First-principles data

| formula | case | functional | remark | result |
|---|---|---|---|---|
| amorphous In-Zn oxide (In:Zn = 1:3) | O atom (bonded to 4 Zn; 3.99 Å from the defect) at interstitial H (charge +1; as a hydroxyl; nearest metals Zn at 2.3 Å, Zn at 2.3 Å, Zn at 2.5 Å, Zn at 2.5 Å and In at 2.6 Å) | LAK on r²SCAN geometries | such values missed their lab check; a learned potential made the glass | ¹⁷O QCC (C_Q) 2.95 MHz |
| amorphous HfO2 with 6.7×10¹⁴ OH/cm² | reaction [C6H6N]* + HfCl4 → Cl* + [C6H6N]HfCl3 at a full inhibitor layer of aniline (bound by aniline + OH* → C6H6N* + H2O; 4.2 per nm²), 1.19 nm² cell, gas at 10 Pa | transition-state theory on r²SCAN+rVV10 | not checked against measurements; from a constrained structure, not a true saddle; one patch of a glass that a learned potential made; with estimated vibrations | base-10 logarithm of the per-site net rate in s⁻¹ at 150 °C, assuming no competing reactions -8.8; base-10 logarithm of the per-site net rate in s⁻¹ at 250 °C, assuming no competing reactions -7.5; base-10 logarithm of the per-site net rate in s⁻¹ at 350 °C, assuming no competing reactions -6.6 |
| amorphous MoO3 with 4.1 × 10¹⁴ OH/cm² (model of Mo native oxide) | reaction MoCl5 → MoCl4* + Cl* at a full inhibitor layer of aniline (bound by aniline + OH* → C6H6N* + H2O; 2.7 per nm²), 1.46 nm² cell, gas at 10 Pa | transition-state theory on r²SCAN+rVV10 | not checked against measurements; a structure isn't fully relaxed; from a constrained structure, not a true saddle; one patch of a glass that a learned potential made; the product can fall back, so it assumes a further step that takes 1 s; with estimated vibrations | base-10 logarithm of the per-site net rate in s⁻¹ at 250 °C, assuming no competing reactions -4.9; base-10 logarithm of the per-site net rate in s⁻¹ at 400 °C, assuming no competing reactions -6.8; base-10 logarithm of the per-site net rate in s⁻¹ at 550 °C, assuming no competing reactions -8.0 |
| cubic diamond (C) | B–B defect pair (B_C–B_C), charge 0, atom: C with 4 C at 1.54 to 1.57 Å, 2.4 Å from the defect | PBEsol ΔSCF on r²SCAN geometries | such values missed their lab check | C 1s XPS chemical shift relative to the defect-free host 0.07 eV |
| unsupported (111) nanosheet comprising 5 cationic layers of orthorhombic Pca21-ZrO2 | polar axis c, with 4 × (O replaced by NH) on each face per 46 Å² cell | r²SCAN+rVV10 | not checked against measurements; includes the effect of the field from its faces' net charge | slab excess energy over the bulk crystal and isolated NH3 and H2O at 0 K, divided by the combined area of both faces 3.098 J/m²; relative energy ΔE with the bulk m-phase (P21/c) and isolated NH3 and H2O at 0 K as reference states 919.5 meV per cation; E_sub per O replaced by NH (referenced to the clean slab, NH3 consumed, H2O formed, negative if favored) 1.077 eV |
| clean NiSi(010) surface (indexed in Pnma with b as the shortest axis) | surface Ni atom (bonded to H and 5 Si, and to Si of the adsorbate; 0.2 Å above the adsorbate-free surface's top heavy atom) beside intact adsorbed SiH4, coverage 0.89 per nm² | PBEsol ΔSCF on r²SCAN+rVV10 geometries | its lab check passed, but had no case like this; the thin slab distorts; the surface is metastable, as it has a lower form; its calibration, in a metal, may not carry over; at best metastable, as a reacted form is lower | nickel 2p3/2 electron binding energy below the Fermi level after calibration against a single experimental peak 853.21 eV |
| Si0.5Ge0.5(100)-(2×1) at 1 ML H coverage (one H on each dimer atom) | band of the Ge-H stretch of GeH bonded to Ge and two Si (one mode per cell) at the reacting site before the step Si-H* + MoO2Cl2 → Si-MoO2Cl* + HCl, 1.2 nm² cell | PBEsol | one random arrangement of the alloy | average length of the stretching bonds 1.548 Å |
| amorphous InGaZnO4 with 6.9×10¹⁴ OH/cm² | tricarbonyl(trimethylenemethane)ruthenium adsorbed, 1.16 nm² cell, gas at 10 Pa | transition-state theory on ωB97M-V//r²SCAN+rVV10 | not checked against measurements; one patch of a glass that a learned potential made; the slab has a lower form | log10(equilibrium coverage) of the molecularly adsorbed species at 250 °C, as a fraction of sites and with reactions neglected -6.3 |
| ZnO | H–N defect pair (H_i–N_O), charge 0, Cs symmetry, atom: the defect's H, with 1 N as neighbours | r2SCAN | - | highest local vibrational mode (LVM) frequency with only this atom allowed to move 3190 cm⁻¹; middle principal Einstein frequency of the atom with the rest of the lattice held fixed 785 cm⁻¹; ν̃_E (softest axis, all other atoms fixed) 743 cm⁻¹ |
| transition state in the aqueous cleavage of the Nb-O bond of NbO(OH)2-ONbO(OH)2 (a cluster model of Nb2O5) by water | 3 further explicit waters, in pure water, hydrolysis; at this point: Nb-O breaks | ωB97M-V/SMD//B3LYP-D4 | - | Wiberg bond order (WBO) of the niobium–oxygen bond to the leaving group 0.07; IAO net charge q(Nb) of the central atom 1.89 e; IAO atomic charge on the departing O atom -0.81 e |
| gas-phase dissociative electron attachment e⁻ + Cu(acac)2 → Cu(acac)⁻ + acac | acac: acetylacetonato | PBE0-D3(BJ)//ωB97X-D3(BJ) | not checked against measurements | thermochemical threshold Eth(0 K) 2.76 eV |
| amorphous In-Ga-Zn oxide (In:Ga:Zn = 2:1:1) | O atom (bonded to 3 In and 1 Ga; to 2 In and 1 Ga without the defect; 2.76 Å from the defect) at interstitial H (charge -1; as H on metal; nearest metals In at 1.9 Å, In at 2.0 Å, Ga at 3.2 Å, Ga at 3.3 Å and In at 3.3 Å) | r2SCAN | such values missed their lab check; a learned potential made the glass; usually not the lowest form at this charge | ¹⁷O QCC (C_Q) 3.08 MHz; η (EFG) 0.80 |
| W_6 cluster on TiN(111) with O at 100% of the next-layer N sites | lowest form found, unreacted with the surface | PBEsol | the same calculation in r2SCAN+rVV10 missed its lab check; the program warned about an electronic state; an idealized termination | binding energy of one atom to the rest of the adsorbed cluster, relative to an isolated adatom (positive if bound) 2.03 eV |
| non-crystalline In2O3 | O atom (bonded to 4 In; 3.01 Å from the defect) at interstitial H (charge -1; as a hydroxyl; nearest metals In at 2.9 Å, In at 2.9 Å, In at 2.9 Å, In at 3.0 Å and In at 3.0 Å) | LAK on r²SCAN geometries | such values missed their lab check; a learned potential made the glass; it may ionize in a larger cell; metals trap two of the electrons, and in HSE06 such forms are almost never as stable as charge +1; includes a lasting rearrangement of the glass | ¹⁷O QCC (C_Q) 2.67 MHz |
| the reaction CH2NC* → CHNC* + H* on Sc/Si-terminated ScSi(010) (axes c < a < b) | - | optB88-vdW//rev-vdW-DF2 | not checked against measurements; the program warned about an electronic state | reaction energy at infinite separation of the adsorbed species 0.26 eV |
| gaseous ZnH(NH2) | - | PBE0-D3(BJ) | - | Zn-H bond length (central atom to ligand) 1.504 Å; Zn-N bond length (central atom to ligand) 1.805 Å; IAO net atomic charge on the central zinc atom 1.17 e; net Bader charge on the Zn center 0.88 e |